Simulation summary

atomic O adsorbed on W(110), with half a layer of O in threefold hollows (2×1), coverage 0.88 per nm² by vdW-DF2 (remark: a bond of the surface opens) -> shortest O(adsorbate)-W(surface) bond length 2.09 angstrom